First-principles data

Task: estimate the r2SCAN+rVV10 result for Sb2Se (No. 12).
Answer: heat of formation -0.08 eV/atom

Task: estimate the r2SCAN result for AgCuInF6 (C2/c).
Answer: heat of formation -2.08 eV/atom

Q: What does r2SCAN give for Ti4Pd4Au (No. 139)?
A: The heat of formation is -0.49 eV/atom.

Task: estimate the r2SCAN+rVV10 result for CaAg2GeBr6 (No. 15).
Answer: heat of formation -1.00 eV/atom

Task: estimate the r2SCAN result for FeNi (No. 51).
Answer: heat of formation -0.06 eV/atom

Q: What does r2SCAN give for RhIrGe2 (No. 11)?
A: The heat of formation is -0.45 eV/atom.

Q: What does r2SCAN give for LaIrPtGa2 (No. 129)?
A: The heat of formation is -0.98 eV/atom.

Q: What does r2SCAN give for ordered Hf0.5Zr1.5S3 (No. 12)?
A: The heat of formation is -1.84 eV/atom.

Task: estimate the r2SCAN+rVV10 result for Ga2Te3 (Cm).
Answer: heat of formation -0.29 eV/atom
When Ga2Te3 (α, F-43m) is measured, the formation enthalpy is -239 kJ/mol.

Task: estimate the r2SCAN result for ScNi6Cu6 (Immm).
Answer: heat of formation -0.06 eV/atom

Q: What does r2SCAN give for Zn4As2P (No. 227)?
A: The heat of formation is -0.14 eV/atom.

Task: estimate the r2SCAN result for Ca3InH2 (No. 63).
Answer: heat of formation -0.56 eV/atom

Q: What does r2SCAN+rVV10 give for Fr4KBr5 (No. 87)?
A: The heat of formation is -1.93 eV/atom.

Q: What does r2SCAN+rVV10 give for Cs2Pb2SeS2 (No. 12)?
A: The heat of formation is -0.95 eV/atom.

Q: What does r2SCAN give for V2Pd9Al (No. 123)?
A: The heat of formation is -0.40 eV/atom.

Q: What does r2SCAN+rVV10 give for Na3Ce3GeS8 (No. 166)?
A: The heat of formation is -1.66 eV/atom.